First-principles data

- HgMg₂Zn₂SeTe₄ (Cm): optPBE-vdW (remark: doubtful: it includes the strain energy of another functional's geometry) formation enthalpy -0.6 eV per atom
- Sc₂FeRu₃C₂P₂ (Cm), biaxial ε∥ = -0.8%, (100) plane: DFT (r2SCAN) average DOS within approximately ±0.2 eV of the Fermi level 0.380 states/eV per atom, total energy per atom referenced to zero strain 1.494 meV atom⁻¹, average in-plane stress (tensile positive) -2.133 GPa
- V₃Cr₅ (P4/mmm), biaxial ε∥ = +1%, (110) plane: DFT-PBEsol average DOS within approximately ±0.2 eV of the Fermi level 0.613 states/eV per atom, total energy per atom referenced to zero strain 2.530 meV atom⁻¹, average in-plane stress (tensile positive) 3.695 GPa
- RbLiHgTe₂ (I4̄m2): DFT (r2SCAN) volume per atom 33 Å³ per atom
- Zr₂Ir₂Al₃Ga (Cm), biaxial ε∥ = +2%, (010) plane: DFT (LDA) theoretical bandgap energy 0.0 eV
- SrAu₂SiS₄ (I222): PET-MAD-S 1.6 (machine-learned potential) volume per atom 24 Å³ per atom
- InZrCu4 (F-43m): PET-OMAD-S (machine-learned potential) polycrystalline longitudinal sound velocity 4.418 km s⁻¹, transverse wave speed cT in a polycrystalline solid 1.969 km s⁻¹, Debye temperature from elastic constants 272.6 K
- NpRh₂Ge₂ (I4/mmm), +4.5% [001] uniaxial strain, lateral dimensions fixed: DFT-PBEsol average DOS within approximately ±0.2 eV of the Fermi level 1.764 states/eV per atom, spin polarization near EF 73.37 %, largest on-site spin moment 3.721 μ_B, total energy per atom referenced to zero strain 22.52 meV atom⁻¹, uniaxial stress (tension positive) 8.789 GPa